Computed values

## tetragonal Al2FeNi [P4/mmm], substitutional gold on the nickel site, 1 in 8
vdW-DF3-opt1 results
density of states N(E) averaged over approximately E_F ± 0.4 eV: 0.560 states/eV per atom

## L12 Pb3U, substitutional germanium on the lead site, 1 in 24
PBEsol results
remark: not the ground state
density of states N(E) averaged over approximately E_F ± 0.4 eV: 1.972 states/eV per atom
spin polarization around the Fermi energy: 62.33 %
total magnetization of the cell: 19.5 Bohr magnetons
largest local magnetic moment (spin contribution): 2.247 Bohr magnetons

## C15 Mo2Zr, substitutional tantalum on the zirconium site, 1 in 8
PBEsol results
density of states N(E) averaged over approximately E_F ± 0.4 eV: 0.622 states/eV per atom

## tetragonal Co2Ir2TiZn2Zr [P-4m2], neutral vacancy on the zinc sublattice (site 2 of 2), 32-atom cell
r2SCAN results
density of states N(E) averaged over approximately E_F ± 0.4 eV: 0.392 states/eV per atom

## Ca2ZrPt3Ge4 [P-4m2]
HSE06 results
density of states N(E) averaged over approximately E_F ± 0.4 eV: 0.353 states/eV per atom
isotropic shear modulus μ (Hill approximation): 35.22 GPa
Young's modulus E in the Hill approximation: 95.46 GPa
single-crystal elastic constant C11: 145.9 GPa
single-crystal elastic constant C12: 76.56 GPa
single-crystal elastic constant C13: 97.09 GPa

## orthorhombic Al6CuNi4Rh [Amm2], neutral nickel on the aluminum site (next to 6 Al, 6 Ni and 2 Rh), 24-atom cell
PBEsol results
density of states N(E) averaged over approximately E_F ± 0.4 eV: 0.464 states/eV per atom

## TiMo3Ga2C2 [P3m1], neutral Ga vacancy (next to 6 Ga and 6 Mo), 32-atom cell
r2SCAN+SOC results
density of states N(E) averaged over approximately E_F ± 0.4 eV: 0.460 states/eV per atom

## trigonal GePdPt [P31m]
PBEsol results
density of states N(E) averaged over approximately E_F ± 0.4 eV: 0.229 states/eV per atom

## tetragonal Cu2InPd [P4/mmm], neutral vacancy on the indium sublattice, 32-atom cell
LDA results
density of states N(E) averaged over approximately E_F ± 0.4 eV: 0.338 states/eV per atom

## Ta5VC3 [P3m1], neutral Ta vacancy (site 1 of 5), 36-atom cell
PBEsol results
density of states N(E) averaged over approximately E_F ± 0.4 eV: 0.465 states/eV per atom

## triclinic GeZr3 [P1], neutral native zirconium interstitial, 32-atom cell
r2SCAN results
density of states N(E) averaged over approximately E_F ± 0.4 eV: 0.849 states/eV per atom

## tetragonal Ca6Mg2Sr [P4/mmm], substitutional lanthanum on the calcium site (site 2 of 3), 1 in 24
r2SCAN results
density of states N(E) averaged over approximately E_F ± 0.4 eV: 1.060 states/eV per atom